With PBEsol, we obtain for the (100) surface of TiNi2Si2 [P4/nmm] (3.6 Å film) a density of states within about 0.2 eV of the Fermi level of 0.879 states/eV per atom.

Calculations on the (001) surface of MnAu8Cu2 [C2/m] (12.1 Å film) with HSE06 yield a density of states within about 0.2 eV of the Fermi level of 0.238 states/eV per atom and a spin polarisation near the Fermi level of -4.48 %.